When ZnO in the P63mc structure containing 5.9×10²⁰ bismuth impurities per cubic centimeter on 1.39% of the zinc lattice positions (non-SOC calculation, ordered array of neutral impurities, host at its undoped r2SCAN lattice constants) is calculated with TASK on r²SCAN geometries (remark: the same calculation in HSE06 missed its lab check), the band-filling shift of the absorption edge for as many electrons in the rigid bands of the dopant-free host is 0.882 eV, the rigid-band electron optical effective mass of the undoped host at equal carrier density is 0.398 mₑ and the bare plasma energy for the same number of electrons in the rigid bands of the undoped host is 1.43 eV. We ran HSE06 on r²SCAN geometries on GaAlAs2 (P-4m2) with C on 3.12% of the As sites (6.8×10²⁰ cm⁻³) (ordered alloy, periodic array of neutral dopants, at the undoped r2SCAN lattice, no spin-orbit coupling) (remark: this method missed its lab check) and found that its optical band gap widening is 0.127 eV, its hole optical effective mass is 0.480 mₑ and its unscreened plasma frequency is 1.40 eV. When γ-InSe in space group R3m with Si on 2% of its In sites, N(Si) = 3.4×10²⁰ cm⁻³ (bulk layered host, neutral dopants in periodic supercell geometry at the site neighboring 3 Se and 1 In (bottom half of the layer in z), lattice held at undoped r2SCAN+rVV10 values, site sym. 3m, w/o SOC) is calculated with r²SCAN on r²SCAN+rVV10 geometries (remark: the same calculation in HSE06 missed its lab check; another form is close in energy, and other methods may prefer it; the sampled k-points may miss some valleys), the blue shift of the absorption edge of the undoped host at the same electron concentration in jellium is 0.826 eV, the Drude effective mass of the pure host with as many conduction electrons on a homogeneous positive background is 0.314 mₑ and the unscreened Drude plasma energy with the dopants replaced by jellium at the same free-electron density is 1.22 eV. When MgZnO₂ (Pmc21) with 6.25% of the O sites occupied by H (2.6×10²¹ cm⁻³) (ordered alloy, periodic array of neutral dopants, site beside 2 Mg and 2 Zn, at the undoped r2SCAN lattice, site symmetry m, no spin-orbit coupling) is calculated with r2SCAN (remark: the same calculation in HSE06 missed its lab check; another form is close in energy, and other methods may prefer it), the band-filling shift of the absorption edge for as many electrons in the rigid bands of the dopant-free host is 1.588 eV, the rigid-band electron optical effective mass of the undoped host at equal carrier density is 0.601 mₑ and the bare plasma energy for the same number of electrons in the rigid bands of the undoped host is 2.46 eV. When bulk Ge (Fd-3m) containing Be_Ge defects at a site fraction of 1.56% (6.8×10²⁰ cm⁻³) (periodic arrangement of neutral dopant atoms, undoped bulk r2SCAN cell dimensions, without spin-orbit coupling, E_CBM evaluated at L) is calculated with r2SCAN (remark: the same calculation in HSE06 missed its lab check), the upward shift of the absorption onset energy (pristine host, same hole density, uniform neutralising background) is 0.915 eV, the optical effective mass of the undoped host with the same number of holes in a jellium background is 0.319 mₑ and the unscreened intraband plasma energy ħω_p of the undoped host cell charged with an equal number of holes in jellium is 2.43 eV. We ran LAK on r²SCAN geometries on I-substituted In₂O₃ (Ia-3, 1.04% of O atoms replaced, dopant density 4.8×10²⁰ cm⁻³) (non-SOC calculation, ordered array of neutral impurities, host at its undoped r2SCAN lattice constants) (remark: the same calculation in HSE06 missed its lab check) and found that its band-filling shift of the absorption edge for as many electrons in the rigid bands of the dopant-free host is 0.821 eV, its rigid-band electron optical effective mass of the undoped host at equal carrier density is 0.335 mₑ and its bare plasma energy for the same number of electrons in the rigid bands of the undoped host is 1.40 eV. When bulk GaAs (F-43m) in which Hg substitutes for 6.25% of the Ga (N_Hg = 1.4×10²¹ cm⁻³) (non-SOC calculation, ordered array of neutral impurities, host at its undoped r2SCAN lattice constants) is calculated with HSE06 on r²SCAN geometries (remark: this method missed its lab check), the optical band gap widening is 0.454 eV, the hole optical effective mass is 0.436 mₑ and the unscreened plasma frequency is 2.08 eV. We ran r2SCAN on Ge (Fd-3m) with Cd on 1.56% of the Ge sites (6.8×10²⁰ cm⁻³) (periodic array of neutral dopants, at the undoped r2SCAN lattice, no spin-orbit coupling, conduction band edge taken at L) (remark: the same calculation in HSE06 missed its lab check) and found that its upward shift of the absorption onset energy (pristine host, same hole density, uniform neutralising background) is 0.915 eV, its optical effective mass of the undoped host with the same number of holes in a jellium background is 0.319 mₑ and its unscreened intraband plasma energy ħω_p of the undoped host cell charged with an equal number of holes in jellium is 2.43 eV. We ran HSE06 on r²SCAN geometries on MgZnO₂ (Pmc21) with 12.5% of the Mg sites occupied by Ga (2.6×10²¹ cm⁻³) (ordered alloy supercell, periodic charge-neutral doping, pristine r2SCAN lattice constants, SOC not included) (remark: this method missed its lab check) and found that its band-filling shift of the absorption edge for as many electrons in the rigid bands of the dopant-free host is 1.617 eV, its rigid-band electron optical effective mass of the undoped host at equal carrier density is 0.575 mₑ and its bare plasma energy for the same number of electrons in the rigid bands of the undoped host is 2.52 eV. When bulk GaSb (F-43m) in which Zn substitutes for 6.25% of the Ga (N_Zn = 1.1×10²¹ cm⁻³) (periodic doping, neutral charge state, lattice vectors held at pristine r2SCAN+rVV10 values, SOC off) is calculated with r2SCAN (remark: the same calculation in HSE06 missed its lab check), the optical band gap widening is 0.714 eV, the hole optical effective mass is 0.349 mₑ and the unscreened plasma frequency is 2.08 eV. We ran HSE06 on r²SCAN geometries on R3m InGaZnO₄ with 11.1% of the Ga atoms replaced by P (1.4×10²¹ cm⁻³) (layered Ga/Zn ordering, periodically repeated neutral impurities of C_s symmetry, r2SCAN lattice of the pure host crystal, spin-orbit coupling not included) (remark: this method missed its lab check; another form is close in energy, and other methods may prefer it) and found that its band-filling shift of the absorption edge for as many electrons in the rigid bands of the dopant-free host is 1.902 eV, its rigid-band electron optical effective mass of the undoped host at equal carrier density is 0.619 mₑ and its bare plasma energy for the same number of electrons in the rigid bands of the undoped host is 2.46 eV. When MgZnO2 (Pmc21) with Ce on 12.5% of the Zn sites (2.6×10²¹ cm⁻³) (ordered alloy, periodic array of neutral dopants, at the undoped r2SCAN lattice, no spin-orbit coupling) is calculated with LAK on r²SCAN geometries (remark: the same calculation in HSE06 missed its lab check), the band-filling shift of the absorption edge for as many electrons in the rigid bands of the dopant-free host is 1.577 eV, the rigid-band electron optical effective mass of the undoped host at equal carrier density is 0.596 mₑ and the bare plasma energy for the same number of electrons in the rigid bands of the undoped host is 2.47 eV.